r2SCAN+rVV10 predicts that RbNaLiMn3P3 (P4mm) has an average volume per atom of 19.5 Å^3/atom.

r2SCAN predicts that Nb2InSn (P2/m) has a ΔH_f of -0.12 eV atom⁻¹.

r2SCAN+rVV10 gives Sn2SbO6 (C2) a magnetic moment of 0.00 μ_B/atom.

r2SCAN+U+rVV10 predicts that Bi2CoO5 (P21/c) has an average volume per atom of 13.0 Å^3/atom.

r2SCAN gives MgFeAlSbTe3 (Pc) a calculated bandgap of 0.00 eV.

the learned potential PET-MAD, at its own relaxed structure and not DFT's predicts that Zn3Au2F12 (P-1) has a MLIP-relaxed volume of 13.87 Å^3/atom, an E_f (MLIP energies, MLIP-relaxed geometries) of -1.879 eV atom⁻¹ and a ML-potential decomposition energy (negative if stable, all structures relaxed with the same potential) of 64 meV per atom.

r2SCAN predicts that Co4PdS5 (P42/mmc) has an average volume per atom of 18.0 Å^3/atom.

r2SCAN predicts that Sr5GeAs2 (Pnma) has a crystal density of 4.16 g/cm^3, an energy above the lowest-energy combination of other phases of 23 meV per atom and a cohesive energy of 3.39 eV atom⁻¹.